Calculated properties

* Li₂BN₂ (I4/mmm): PBE magnetic moment 0.20 Bohr magnetons per atom
* B2SeS (P3m1): rev-vdW-DF2 magnetic moment 0.00 Bohr magnetons per atom
* calcium-ferrite-type CaGa2O4 (Pnma): r2SCAN magnetic moment 0.00 Bohr magnetons per atom
* Al₄GeAs₂I₂ (C222₁): HSE06+D3 magnetic moment 0.00 Bohr magnetons per atom
* sodium barium hydride NaBaH₃ (Pm3̄m): r²SCAN+rVV10 magnetic moment 0.00 Bohr magnetons per atom
* ZrGeSi (Cmcm): r2SCAN magnetic moment 0.00 Bohr magnetons per atom
* NdIr3B2 (P6/mmm): PBEsol (remark: 4f moments left out) magnetic moment 0.00 Bohr magnetons per atom
* Chevrel-phase LaMo₆Se₈: r2SCAN (remark: the magnetic order is undecided) magnetic moment 0.05 Bohr magnetons per atom
* PrP5 (P21/m): r2SCAN (remark: 4f moments left out) magnetic moment 0.00 Bohr magnetons per atom
* Gd-Y-Pt-Pb compound Gd₃Y₂Pt₂Pb (I4̄2m): r2SCAN (remark: the magnetic order is undecided) magnetic moment 2.98 Bohr magnetons per atom
* nickel gallium silicide Ni₂Ga₂Si (P3̄m1): r2SCAN magnetic moment 0.00 Bohr magnetons per atom
* lanthanum gold silicide LaAuSi (P6₃/mmc): PBE magnetic moment 0.00 Bohr magnetons per atom
* defect chalcopyrite HgAl₂Se₄: HSE06+D3 magnetic moment 0.00 Bohr magnetons per atom
* lead cadmium fluoride Pb₃CdF₈ (Pm3̄m): r2SCAN magnetic moment 0.00 Bohr magnetons per atom
* Mg-Ti-Rh compound MgTi₂Rh (P4/nmm): r2SCAN magnetic moment 0.00 Bohr magnetons per atom
* Nd₈HgS₉F₈ (I4/mmm): r2SCAN (remark: 4f moments left out) magnetic moment 0.00 Bohr magnetons per atom